Calculated properties

CsBiCo2Cl8 (R-3) by r²SCAN+U+rVV10 → energy separation to the next valence band of the same spin 0.00 eV
CeGaTe2 (P21/m) by r²SCAN+rVV10 → energy separation to the next valence band of the same spin 0.00 eV
Ca2AgNpO6 (C2/m) by DFT-r2SCAN → energy separation to the next valence band of the same spin 0.19 eV
lithium vanadium oxyfluoride (C2/m) by r²SCAN+U → energy separation to the next valence band of the same spin 0.15 eV